CH₂NH adsorbed on the Ru(101̄5) surface
functional: detailed balance with unit sticking on RPBE//rev-vdW-DF2
remark: the same calculation in rev-vdW-DF2 missed its lab check on binding energies
log10 of the rate constant for desorption in s⁻¹ at 200 °C: 0.7
log10 of the rate constant for desorption in s⁻¹ at 300 °C: 3.6
log10 of the rate constant for desorption in s⁻¹ at 400 °C: 5.5

HCHO on CsCl-type RuSi(110) terminated by both Ru and Si
functional: detailed balance with unit sticking on r2SCAN+rVV10//rev-vdW-DF2
remark: the same calculation in rev-vdW-DF2 missed its lab check on binding energies
log10 of the rate constant for desorption in s⁻¹ at 200 °C: 7.0
log10 of the rate constant for desorption in s⁻¹ at 300 °C: 8.7
log10 of the rate constant for desorption in s⁻¹ at 400 °C: 9.9

SiBr2(CH3)2 adsorbed on Mo(110)
functional: detailed balance with unit sticking on optB88-vdW//rev-vdW-DF2
remark: the same calculation in rev-vdW-DF2 missed its lab check on binding energies
log10 of the rate constant for desorption in s⁻¹ at 200 °C: 6.4
log10 of the rate constant for desorption in s⁻¹ at 300 °C: 8.1
log10 of the rate constant for desorption in s⁻¹ at 400 °C: 9.3

TiI₄* on Al-terminated Al₃Ti(110)
functional: detailed balance with unit sticking on RPBE//rev-vdW-DF2
remark: the same calculation in rev-vdW-DF2 missed its lab check on binding energies
log10 of the rate constant for desorption in s⁻¹ at 200 °C: 7.1
log10 of the rate constant for desorption in s⁻¹ at 300 °C: 8.9
log10 of the rate constant for desorption in s⁻¹ at 400 °C: 10.1

CO2 adsorbed on Al/Rh-terminated RhAl(110)
functional: detailed balance with unit sticking on rev-vdW-DF2
remark: this method missed its lab check on binding energies
log10 of the rate constant for desorption in s⁻¹ at 200 °C: 11.3
log10 of the rate constant for desorption in s⁻¹ at 300 °C: 12.1
log10 of the rate constant for desorption in s⁻¹ at 400 °C: 12.7

P(CH₃)₃ adsorbed on the Cu(111) surface
functional: detailed balance with unit sticking on RPBE//rev-vdW-DF2
remark: the same calculation in rev-vdW-DF2 missed its lab check on binding energies
log10 of the rate constant for desorption in s⁻¹ at 200 °C: 12.2
log10 of the rate constant for desorption in s⁻¹ at 300 °C: 12.8
log10 of the rate constant for desorption in s⁻¹ at 400 °C: 13.3

W(C6H6)2 adsorbed on W(110)
functional: detailed balance with unit sticking on rev-vdW-DF2
remark: this method missed its lab check on binding energies
log10 of the rate constant for desorption in s⁻¹ at 200 °C: -4.7
log10 of the rate constant for desorption in s⁻¹ at 300 °C: -1.1
log10 of the rate constant for desorption in s⁻¹ at 400 °C: 1.4

TiI₃ adsorbed on the (131) surface of C54-phase TiSi₂ with mixed Si/Ti termination (lattice parameters a < b < c)
functional: detailed balance with unit sticking on r2SCAN+rVV10//rev-vdW-DF2
remark: the same calculation in rev-vdW-DF2 missed its lab check on binding energies
log10 of the rate constant for desorption in s⁻¹ at 200 °C: -30.1
log10 of the rate constant for desorption in s⁻¹ at 300 °C: -21.7
log10 of the rate constant for desorption in s⁻¹ at 400 °C: -15.8

Al₃Sc(111) slab with Al/Sc termination carrying adsorbed Al(acac)(CH₃)₂, acac: acetylacetonate
functional: detailed balance with unit sticking on r2SCAN+rVV10//rev-vdW-DF2
remark: the same calculation in rev-vdW-DF2 missed its lab check on binding energies
log10 of the rate constant for desorption in s⁻¹ at 200 °C: 3.2
log10 of the rate constant for desorption in s⁻¹ at 300 °C: 6.1
log10 of the rate constant for desorption in s⁻¹ at 400 °C: 8.2

C₂H₆ adsorbed on the Ir(211) surface
functional: detailed balance with unit sticking on rev-vdW-DF2
remark: this method missed its lab check on binding energies
log10 of the rate constant for desorption in s⁻¹ at 200 °C: 10.6
log10 of the rate constant for desorption in s⁻¹ at 300 °C: 11.3
log10 of the rate constant for desorption in s⁻¹ at 400 °C: 11.7

N(CH₃)₃* on Al-terminated RuAl(100)
functional: detailed balance with unit sticking on optB88-vdW//rev-vdW-DF2
remark: the same calculation in rev-vdW-DF2 missed its lab check on binding energies
log10 of the rate constant for desorption in s⁻¹ at 200 °C: 6.6
log10 of the rate constant for desorption in s⁻¹ at 300 °C: 8.3
log10 of the rate constant for desorption in s⁻¹ at 400 °C: 9.5

SiCl4 adsorbed on Co(0001)
functional: detailed balance with unit sticking on rev-vdW-DF2
remark: this method missed its lab check on binding energies
log10 of the rate constant for desorption in s⁻¹ at 200 °C: 11.7
log10 of the rate constant for desorption in s⁻¹ at 300 °C: 12.3
log10 of the rate constant for desorption in s⁻¹ at 400 °C: 12.7

SiCl3N(CH3)2 adsorbed on Si-terminated ZrSi2(021) (axes c < a < b)
functional: detailed balance with unit sticking on rev-vdW-DF2
remark: this method missed its lab check on binding energies
log10 of the rate constant for desorption in s⁻¹ at 200 °C: 10.9
log10 of the rate constant for desorption in s⁻¹ at 300 °C: 12.0
log10 of the rate constant for desorption in s⁻¹ at 400 °C: 12.7

CO on (110)-oriented tetragonal MoSi₂ with a mixed Mo/Si terminating layer
functional: detailed balance with unit sticking on rev-vdW-DF2
remark: this method missed its lab check on binding energies
log10 of the rate constant for desorption in s⁻¹ at 200 °C: -5.3
log10 of the rate constant for desorption in s⁻¹ at 300 °C: -1.7
log10 of the rate constant for desorption in s⁻¹ at 400 °C: 0.8

CH₃Cl* on Al-terminated Al₃Ta(110)
functional: detailed balance with unit sticking on rev-vdW-DF2
remark: this method missed its lab check on binding energies
log10 of the rate constant for desorption in s⁻¹ at 200 °C: 11.4
log10 of the rate constant for desorption in s⁻¹ at 300 °C: 11.8
log10 of the rate constant for desorption in s⁻¹ at 400 °C: 12.1

SiH₃N(C(CH₃)(NCH₃))(CH₃) at the Ni/Si-terminated NiSi(111) surface
functional: detailed balance with unit sticking on optB88-vdW//rev-vdW-DF2
remark: the same calculation in rev-vdW-DF2 missed its lab check on binding energies; some starts fell apart, so it may be short-lived
log10 of the rate constant for desorption in s⁻¹ at 200 °C: -2.5
log10 of the rate constant for desorption in s⁻¹ at 300 °C: 1.6
log10 of the rate constant for desorption in s⁻¹ at 400 °C: 4.5